Calculated properties

## rhombohedral Cd4Se3Te (space group R-3m)
HISS results
density of states within about 0.2 eV of the Fermi level: 0.079 states/eV per atom